First-principles data

HSE06 on r²SCAN geometries run on amorphous indium gallium oxide with an atomic In:Ga ratio of 1:1, Ga atom (neighbours O at 1.81, 1.82 and 1.86 Å; H at 1.58 Å; nearest metal Ga at 2.88 Å; 1.58 Å from the defect) at an O vacancy holding one H (charge -1; as H on metal; the missing O was bonded to 3 In and 1 Ga; nearest metals In at 2.0 Å, Ga at 2.1 Å, In at 2.2 Å, In at 2.4 Å and Ga at 3.2 Å) (remark: such values missed their lab check; a learned potential made the glass; it may ionize in a larger cell; metals trap two of the electrons, and in HSE06 such forms are almost never as stable as charge +1) finished: quadrupole coupling C_Q of ⁷¹Ga = -8.9 MHz, field-gradient asymmetry η = 0.47
HSE06 on r²SCAN geometries run on amorphous InGaZnO4, Ga atom (bonded to 4 O; 3.91 Å from the defect) at interstitial H (charge +1; as a hydroxyl; nearest metals Zn at 2.2 Å, In at 2.6 Å, Ga at 2.7 Å, In at 2.8 Å and Ga at 2.9 Å) (remark: such values missed their lab check; a learned potential made the glass) finished: quadrupole coupling C_Q of ⁷¹Ga = -8.8 MHz
HSE06 on r²SCAN geometries run on amorphous indium gallium zinc oxide with an atomic ratio of In:Ga:Zn = 1:1:4, Ga atom (bonded to 4 O; 3.58 Å from the defect) at interstitial H (charge -1; as H on metal; nearest metals In at 1.8 Å, In at 2.0 Å, Zn at 3.0 Å, Zn at 3.0 Å and Zn at 3.2 Å) (remark: such values missed their lab check; a learned potential made the glass; usually not the lowest form at this charge; includes a lasting rearrangement of the glass) finished: quadrupole coupling C_Q of ⁷¹Ga = -11.7 MHz
HSE06 on r²SCAN geometries run on amorphous indium gallium zinc oxide with an atomic ratio of In:Ga:Zn = 1:3:2, Ga atom (bonded to 5 O; 3.93 Å from the defect) at an O vacancy holding two H (charge 0; as two H on metals; the missing O was bonded to 2 In, 1 Ga and 1 Zn; nearest metals In at 1.6 Å, Ga at 1.8 Å, Zn at 2.7 Å, In at 3.3 Å and Ga at 3.8 Å) (remark: such values missed their lab check; a learned potential made the glass; the structure isn't a minimum in HSE06; includes a lasting rearrangement of the glass; the sign means little, as η is near 1) finished: quadrupole coupling C_Q of ⁷¹Ga = 21.1 MHz
DFT (r2SCAN) run on amorphous gallium zinc oxide with an atomic Ga:Zn ratio of 1:1, Ga atom (bonded to 4 O at 1.78 to 1.85 Å), defect-free quenched configuration #1 (remark: such values missed their lab check; a learned potential made the glass) finished: quadrupole coupling C_Q of ⁷¹Ga = -15.4 MHz, field-gradient asymmetry η = 0.79
HSE06 on r²SCAN geometries run on amorphous Ga-Zn oxide (Ga:Zn = 2:1), Ga atom (neighbours O at 1.79, 1.84 and 1.90 Å; H at 1.64 Å; nearest metal Ga at 3.00 Å; 1.64 Å from the defect) at an O vacancy holding one H (charge +1; as H on metal; the missing O was bonded to 3 Ga; nearest metals Ga at 1.8 Å, Ga at 2.0 Å, Ga at 2.3 Å, Ga at 3.3 Å and Zn at 3.4 Å) (remark: such values missed their lab check; a learned potential made the glass) finished: quadrupole coupling C_Q of ⁷¹Ga = 21.2 MHz, field-gradient asymmetry η = 0.36
DFT (r2SCAN) run on amorphous In-Ga-Zn oxide (In:Ga:Zn = 4:1:1), Ga atom (bonded to 5 O at 1.85 to 2.07 Å) (the lower in coupling of 2 such), defect-free, quenched sample 2 (remark: such values missed their lab check; a learned potential made the glass) finished: quadrupole coupling C_Q of ⁷¹Ga = -12.1 MHz, field-gradient asymmetry η = 0.16
DFT (r2SCAN) run on amorphous indium gallium zinc oxide with an atomic ratio of In:Ga:Zn = 1:2:1, Ga atom (bonded to 4 O; 3.46 Å from the defect) at interstitial H (charge -1; as H on metal; nearest metals Zn at 1.8 Å, In at 1.9 Å, Zn at 2.8 Å, Ga at 3.0 Å and Zn at 3.2 Å) (remark: such values missed their lab check; a learned potential made the glass; usually not the lowest form at this charge; includes a lasting rearrangement of the glass; the sign means little, as η is near 1) finished: quadrupole coupling C_Q of ⁷¹Ga = 21.0 MHz, field-gradient asymmetry η = 0.92
HSE06 on r²SCAN geometries run on amorphous gallium zinc oxide with an atomic Ga:Zn ratio of 5:1, Ga atom (bonded to 4 O; to 5 O without the defect; 3.69 Å from the defect) at an O vacancy holding one H (charge -1; as H on metal; the missing O was bonded to 2 Ga and 2 Zn; nearest metals Ga at 1.4 Å, Ga at 1.7 Å, Ga at 2.1 Å, Ga at 3.0 Å and Ga at 3.6 Å) (remark: such values missed their lab check; a learned potential made the glass; metals trap two of the electrons, and in HSE06 such forms are almost never as stable as charge +1) finished: quadrupole coupling C_Q of ⁷¹Ga = -19.1 MHz
LAK on r²SCAN geometries run on amorphous In-Ga-Zn oxide (In:Ga:Zn = 3:1:2), Ga atom (bonded to 5 O; 3.77 Å from the defect) at interstitial H (charge +1; as a hydroxyl; nearest metals Ga at 2.7 Å, In at 2.8 Å, In at 2.8 Å, In at 2.8 Å and Zn at 2.9 Å) (remark: such values missed their lab check; a learned potential made the glass; includes a lasting rearrangement of the glass; the sign means little, as η is near 1) finished: quadrupole coupling C_Q of ⁷¹Ga = 16.8 MHz
DFT (r2SCAN) run on amorphous indium gallium oxide with an atomic In:Ga ratio of 1:2, Ga atom (bonded to 6 O at 1.92 to 2.14 Å), defect-free quenched configuration #1 (remark: such values missed their lab check; a learned potential made the glass) finished: quadrupole coupling C_Q of ⁷¹Ga = -14.0 MHz, field-gradient asymmetry η = 0.50
LAK on r²SCAN geometries run on amorphous In-Ga-Zn oxide (In:Ga:Zn = 10:1:1), Ga atom (bonded to 5 O at 1.89 to 1.99 Å), defect-free, quenched sample 2 (remark: such values missed their lab check; a learned potential made the glass) finished: quadrupole coupling C_Q of ⁷¹Ga = 7.2 MHz
LAK on r²SCAN geometries run on amorphous indium gallium oxide with an atomic In:Ga ratio of 3:1, Ga atom (bonded to 4 O; to 5 O without the defect; 2.39 Å from the defect) at an O vacancy (charge +2; the missing O was bonded to 2 In and 2 Ga; nearest metals In at 2.2 Å, Ga at 2.4 Å, In at 2.5 Å, Ga at 2.6 Å and Ga at 3.4 Å) (remark: such values missed their lab check; a learned potential made the glass; includes a lasting rearrangement of the glass) finished: quadrupole coupling C_Q of ⁷¹Ga = 34.2 MHz
DFT (r2SCAN) run on amorphous indium gallium oxide with an atomic In:Ga ratio of 1:5, Ga atom (bonded to 4 O; 3.86 Å from the defect) at an O vacancy (charge +2; the missing O was bonded to 3 Ga; nearest metals Ga at 2.0 Å, Ga at 2.2 Å, Ga at 2.3 Å, Ga at 3.2 Å and Ga at 3.9 Å) (remark: such values missed their lab check; a learned potential made the glass) finished: quadrupole coupling C_Q of ⁷¹Ga = -18.3 MHz, field-gradient asymmetry η = 0.89
LAK on r²SCAN geometries run on amorphous indium gallium zinc oxide with an atomic ratio of In:Ga:Zn = 3:2:1, Ga atom (bonded to 4 O; 3.81 Å from the defect) at an O vacancy holding one H (charge +1; as H on metal; the missing O was bonded to 3 In and 1 Ga; nearest metals In at 1.9 Å, In at 2.2 Å, In at 2.6 Å, Ga at 2.7 Å and In at 3.8 Å) (remark: such values missed their lab check; a learned potential made the glass) finished: quadrupole coupling C_Q of ⁷¹Ga = -23.8 MHz
HSE06 on r²SCAN geometries run on amorphous In-Ga-Zn oxide (In:Ga:Zn = 2:2:1), Ga atom (bonded to 4 O; 3.25 Å from the defect) at interstitial H (charge -1; as a hydroxyl; nearest metals Ga at 2.3 Å, In at 2.4 Å, In at 2.4 Å, Zn at 2.5 Å and Ga at 2.5 Å) (remark: such values missed their lab check; a learned potential made the glass; it may ionize in a larger cell; metals trap two of the electrons, and in HSE06 such forms are almost never as stable as charge +1) finished: quadrupole coupling C_Q of ⁷¹Ga = -8.1 MHz
LAK on r²SCAN geometries run on Ga2O3 in the amorphous state, Ga atom (bonded to 4 O at 1.81 to 1.86 Å), defect-free quenched configuration #3 (remark: such values missed their lab check; a learned potential made the glass; the sign means little, as η is near 1) finished: quadrupole coupling C_Q of ⁷¹Ga = 17.2 MHz
LAK on r²SCAN geometries run on amorphous indium gallium zinc oxide with an atomic ratio of In:Ga:Zn = 3:1:1, Ga atom (bonded to 4 O; 2.89 Å from the defect) at interstitial H (charge -1; as a hydroxyl; nearest metals Zn at 2.3 Å, Zn at 2.4 Å, Ga at 2.5 Å, Ga at 2.6 Å and In at 2.6 Å) (remark: such values missed their lab check; a learned potential made the glass; it may ionize in a larger cell; metals trap two of the electrons, and in HSE06 such forms are almost never as stable as charge +1) finished: quadrupole coupling C_Q of ⁷¹Ga = 20.1 MHz
HSE06 on r²SCAN geometries run on amorphous indium gallium zinc oxide with an atomic ratio of In:Ga:Zn = 1:3:6, Ga atom (bonded to 4 O; 3.61 Å from the defect) at interstitial H (charge -1; as H on metal; nearest metals Zn at 1.6 Å, Zn at 1.7 Å, Zn at 2.7 Å, Zn at 3.0 Å and Zn at 3.0 Å) (remark: such values missed their lab check; a learned potential made the glass; usually not the lowest form at this charge) finished: quadrupole coupling C_Q of ⁷¹Ga = -19.5 MHz
HSE06 on r²SCAN geometries run on amorphous indium gallium zinc oxide with an atomic ratio of In:Ga:Zn = 1:1:2, Ga atom (bonded to 4 O; 3.44 Å from the defect) at an O vacancy holding one H (charge -1; as H on metal; the missing O was bonded to 1 In and 2 Zn; nearest metals Zn at 1.6 Å, Zn at 1.9 Å, In at 2.0 Å, Zn at 3.0 Å and Zn at 3.1 Å) (remark: such values missed their lab check; a learned potential made the glass; it may ionize in a larger cell; metals trap two of the electrons, and in HSE06 such forms are almost never as stable as charge +1) finished: quadrupole coupling C_Q of ⁷¹Ga = 15.8 MHz
DFT (r2SCAN) run on amorphous indium gallium zinc oxide with an atomic ratio of In:Ga:Zn = 1:4:1, Ga atom (bonded to 4 O; 2.42 Å from the defect) at an O vacancy holding two H (charge +2; as one H on metal and a hydroxyl; the missing O was bonded to 1 In and 2 Ga; nearest metals Ga at 1.6 Å, Ga at 2.0 Å, In at 2.6 Å, Ga at 3.2 Å and Ga at 3.3 Å) (remark: such values missed their lab check; a learned potential made the glass) finished: quadrupole coupling C_Q of ⁷¹Ga = 11.7 MHz, field-gradient asymmetry η = 0.21
HSE06 on r²SCAN geometries run on amorphous indium gallium oxide with an atomic In:Ga ratio of 2:1, Ga atom (bonded to 4 O; 3.02 Å from the defect) at interstitial H (charge +1; as a hydroxyl; nearest metals Ga at 2.4 Å, In at 2.7 Å, Ga at 2.8 Å, Ga at 3.0 Å and In at 3.2 Å) (remark: such values missed their lab check; a learned potential made the glass) finished: quadrupole coupling C_Q of ⁷¹Ga = 10.4 MHz